Calculated properties

1. bare Mo(110) vs. methylated amorphous SiO2 standing in for SiOCH, σ(Si-CH3) = 2.8 nm⁻², σ(OH) = 1.4 nm⁻², initial uptake of tricarbonyl(trimethylenemethane)ruthenium after the inhibitor bis(dimethylamino)dimethylsilane (100 Pa; a full layer wherever it stays), under 10 Pa of precursor: transition-state theory on rev-vdW-DF2//r2SCAN+rVV10 (no better than guessing on published processes) (remark: this method missed its lab check on sticking probabilities; first steps on ideal surfaces, not a film's selectivity; one patch of a glass that a learned potential made; the slab may have a lower form; this approach missed its lab check on selectivity; uptake on Mo(110) may be too high; uptake on SiOCH may be too high) log10(R_Mo(110)/R_SiOCH) for uptake at 250 °C 17.2, log10(R_Mo(110)/R_SiOCH) for uptake at 350 °C 14.1